Calculations on HfO6SnSr2 (space group P4/mmm) with SevenNet-0 (machine-learned potential) yield a ΔE_f of -2.8 eV atom⁻¹.
Calculations on Sr2LaBiO6 (space group P4/mmm) with PBEsol (remark: doubtful) yield a N(E) within ~0.2 eV of E_F of 0.245 states/eV per atom.
Calculations on Fe3MnN (space group P4/mmm) (+6.75% shear, axes [001] and [110]) with PW91 yield a magnetic moment of 1.9 μ_B/atom.
With PBEsol, we obtain for a sheet of MoSSe (+1% biaxial strain in its plane) (remark: without LO-TO splitting) an ω_max(Γ) of 438 cm-1.